DFT (r2SCAN) predicts that Sc₂NSe (space group R-3m, #166) has a single-crystal elastic constant C11 of 255 GPa, a single-crystal elastic constant C12 of 74.0 GPa, a single-crystal elastic constant C13 of 73.2 GPa, a single-crystal elastic constant C33 of 259 GPa, a single-crystal elastic constant C44 of 98.9 GPa and a single-crystal elastic constant C14 of 8.9 GPa.
r2SCAN+rVV10 predicts that La₅PtSe₄ (space group I4/mmm, #139) has a single-crystal elastic constant C11 of 115 GPa, a single-crystal elastic constant C12 of 75.7 GPa, a single-crystal elastic constant C13 of 35.1 GPa, a single-crystal elastic constant C33 of 158 GPa, a single-crystal elastic constant C44 of 22.3 GPa and a single-crystal elastic constant C66 of 72.7 GPa.
DFT (r2SCAN) predicts that HfCu₄Zn₅ (space group P4/mmm, #123) has a single-crystal elastic constant C11 of 139 GPa, a single-crystal elastic constant C12 of 130 GPa, a single-crystal elastic constant C13 of 120 GPa, a single-crystal elastic constant C33 of 148 GPa, a single-crystal elastic constant C44 of 91.2 GPa and a single-crystal elastic constant C66 of 91.8 GPa.
r2SCAN+U gives NiCr(PO₄)₂ (space group P2₁/m, #11) a single-crystal elastic constant C46 of 2.0 GPa.
DFT (r2SCAN) predicts that Sc₃HfAs₄ (space group Cmmm, #65) has a single-crystal elastic constant C44 of 54.5 GPa, a single-crystal elastic constant C55 of 98.3 GPa and a single-crystal elastic constant C66 of 54.5 GPa.
DFT (r2SCAN) predicts that Ba₂MgIn (space group Cmcm, #63) has a single-crystal elastic constant C44 of 18.8 GPa, a single-crystal elastic constant C55 of 7.6 GPa and a single-crystal elastic constant C66 of 10.0 GPa.
r2SCAN+rVV10 predicts that Cr₂TaS₆ (space group C2/m, #12) has a single-crystal elastic constant C46 of 15.5 GPa.
DFT (r2SCAN) predicts that GaF₂ (space group C2/c, #15) has a single-crystal elastic constant C46 of -5.5 GPa.